DFT results

PBEsol gives a substitutional Y atom in fcc iridium (remark: this method missed its lab check) a defect relaxation volume of 7.5 Å³, a slope of the defect formation energy versus biaxial strain in the (111) plane (tensile positive) of -269 meV/% and a strain coefficient of the formation energy for uniaxial stress along [100], tension positive of -78 meV/%.
r2SCAN+rVV10 gives O2 on mono-H-terminated Ge(100)-(2×1), both dimer atoms carrying one H each (coverage 0.78 per nm², intact) (remark: not checked against measurements; at best metastable, as a reacted form is lower in r2SCAN+rVV10; a bond of the surface opens) an adsorption energy E_ads (negative = exothermic) of -1.09 eV.